Crystal	Symmetry	Theory	Energy above the rivals' mixture by the RPA [meV per atom]
OsP4Pt	P21	the RPA on the rivals' mixture (on r2SCAN's orbitals)	78
BiLaSn	Cmcm	the RPA on the rivals' mixture (on r2SCAN's orbitals)	-39
CoBO3	R-3c	the RPA on the rivals' mixture (on r2SCAN's orbitals)	40
AsB8P	R3m	the RPA on the rivals' mixture (on r2SCAN's orbitals)	31
Ir2LiSi2Sn	P63/mmc	the RPA on the rivals' mixture (on r2SCAN's orbitals)	21
F2O	Aea2	the RPA on the rivals' mixture (on r2SCAN's orbitals)	58
Hg3ZnS4	I-42m	the RPA on the rivals' mixture (on r2SCAN's orbitals)	44
La2O2S2Sn	R-3m	the RPA on the rivals' mixture (on r2SCAN's orbitals)	54
Be6O8Si	P-42m	the RPA on the rivals' mixture (on r2SCAN's orbitals)	67